At the SevenNet-l3i5 (machine-learned potential) level, tetragonal MnInAl (space group P42/mmc, #131) (remark: not the ground state) shows a stiffness matrix element C44 of 33.41 GPa, an isotropic Poisson ratio (VRH) of 0.309, a polycrystalline longitudinal elastic wave velocity vl of 4.736 km s⁻¹, a transverse elastic wave velocity in the polycrystal of 2.490 km s⁻¹ and a Debye temperature from elastic constants of 312.6 K. At the PET-OMat-S (machine-learned potential) level, rhombohedral ordered In0.5Ga0.5Sb0.25As0.75 (space group R3m, #160) shows a stiffness matrix element C44 of 23.96 GPa, an isotropic Poisson ratio (VRH) of 0.268, a hardness (Vickers, empirical estimate) of 4.084 GPa, a polycrystalline longitudinal elastic wave velocity vl of 4.034 km s⁻¹, a transverse elastic wave velocity in the polycrystal of 2.269 km s⁻¹ and a Debye temperature from elastic constants of 246.7 K. At the PBEsol+SOC level, cubic MgPtCuGa (space group F-43m, #216) shows a stiffness matrix element C44 of 71.61 GPa and an isotropic Poisson ratio (VRH) of 0.404. At the PBEsol level, defect chalcopyrite zinc indium telluride shows a stiffness matrix element C44 of 21.41 GPa, an isotropic Poisson ratio (VRH) of 0.262, a polycrystalline longitudinal elastic wave velocity vl of 2.967 km s⁻¹, a transverse elastic wave velocity in the polycrystal of 1.685 km s⁻¹ and a Debye temperature from elastic constants of 174.3 K. At the PET-OMat-S (machine-learned potential) level, tetragonal NiAg3 (space group P4/mmm, #123) shows a stiffness matrix element C44 of 53.58 GPa, an isotropic Poisson ratio (VRH) of 0.380, a polycrystalline longitudinal elastic wave velocity vl of 3.771 km s⁻¹, a transverse elastic wave velocity in the polycrystal of 1.657 km s⁻¹ and a Debye temperature from elastic constants of 221.5 K. At the MACE-MPA-0 (machine-learned potential) level, rhombohedral ordered Cd0.625Mg0.375Se0.5Te0.5 (space group R3m, #160) shows a stiffness matrix element C44 of 11.08 GPa, an isotropic Poisson ratio (VRH) of 0.342, a polycrystalline longitudinal elastic wave velocity vl of 3.445 km s⁻¹, a transverse elastic wave velocity in the polycrystal of 1.689 km s⁻¹ and a Debye temperature from elastic constants of 177.1 K. According to PET-OMAD-S (machine-learned potential), WC-type tungsten mononitride has a stiffness matrix element C44 of 76.79 GPa, an isotropic Poisson ratio (VRH) of 0.354, a polycrystalline longitudinal elastic wave velocity vl of 5.635 km s⁻¹, a transverse elastic wave velocity in the polycrystal of 2.680 km s⁻¹ and a Debye temperature from elastic constants of 415.2 K. At the PET-OMAD-S (machine-learned potential) level, Sc2TiB6 (space group P6/mmm) shows a stiffness matrix element C44 of 195.5 GPa, an isotropic Poisson ratio (VRH) of 0.124, a polycrystalline longitudinal elastic wave velocity vl of 10.81 km s⁻¹, a transverse elastic wave velocity in the polycrystal of 7.085 km s⁻¹ and a Debye temperature from elastic constants of 1099 K. According to MACE-MPA-0+D3(BJ) (machine-learned potential), trigonal ordered GaTe0.75Se0.25 (space group P3m1, #156) has a stiffness matrix element C44 of 14.48 GPa and an isotropic Poisson ratio (VRH) of 0.247. According to PET-OMAD-S (machine-learned potential), rhombohedral Hf2GaC (space group R3m, #160) has a stiffness matrix element C44 of 78.51 GPa, an isotropic Poisson ratio (VRH) of 0.239, a polycrystalline longitudinal elastic wave velocity vl of 4.583 km s⁻¹, a transverse elastic wave velocity in the polycrystal of 2.684 km s⁻¹ and a Debye temperature from elastic constants of 351.9 K. According to MACE-MPA-0 (machine-learned potential), rhombohedral NaMg2Cd2P3 (space group R-3m, #166) has a stiffness matrix element C44 of 16.12 GPa, an isotropic Poisson ratio (VRH) of 0.307, a polycrystalline longitudinal elastic wave velocity vl of 4.503 km s⁻¹, a transverse elastic wave velocity in the polycrystal of 2.378 km s⁻¹ and a Debye temperature from elastic constants of 281.1 K. According to PBEsol, RbNiAsF6 (space group P3) has a stiffness matrix element C44 of 12.65 GPa, a maximum local spin moment of 1.652 μB, an isotropic Poisson ratio (VRH) of 0.338, a polycrystalline longitudinal elastic wave velocity vl of 3.440 km s⁻¹, a transverse elastic wave velocity in the polycrystal of 1.702 km s⁻¹ and a Debye temperature from elastic constants of 221.1 K. According to BEEF-vdW, tetragonal AgCuGa2Se4 (space group I-42m, #121) has a stiffness matrix element C44 of 27.17 GPa, an isotropic Poisson ratio (VRH) of 0.324, a polycrystalline longitudinal elastic wave velocity vl of 3.832 km s⁻¹, a transverse elastic wave velocity in the polycrystal of 1.954 km s⁻¹ and a Debye temperature from elastic constants of 223.6 K. According to PET-MAD-S 1.6 (machine-learned potential), SrZnOS (space group P63mc) has a stiffness matrix element C44 of 36.15 GPa, an isotropic Poisson ratio (VRH) of 0.293, a polycrystalline longitudinal elastic wave velocity vl of 5.075 km s⁻¹, a transverse elastic wave velocity in the polycrystal of 2.746 km s⁻¹ and a Debye temperature from elastic constants of 341.1 K. According to SevenNet-l3i5 (machine-learned potential), Cs2BiOF5 (space group I4mm) has a stiffness matrix element C44 of 5.29 GPa, an isotropic Poisson ratio (VRH) of 0.304, a polycrystalline longitudinal elastic wave velocity vl of 1.966 km s⁻¹, a transverse elastic wave velocity in the polycrystal of 1.044 km s⁻¹ and a Debye temperature from elastic constants of 120.0 K. According to PET-OMat-S (machine-learned potential), tetragonal RuRh2Pt (space group I-4m2, #119) has a stiffness matrix element C44 of 174.8 GPa, an isotropic Poisson ratio (VRH) of 0.266, a polycrystalline longitudinal elastic wave velocity vl of 5.545 km s⁻¹, a transverse elastic wave velocity in the polycrystal of 3.129 km s⁻¹ and a Debye temperature from elastic constants of 426.8 K.